Simulation summary

YAuH2O4 [Pm, No. 6]
functional: AM05
remark: doubtful: it includes the strain energy of another functional's geometry
formation enthalpy: -1.34 eV/atom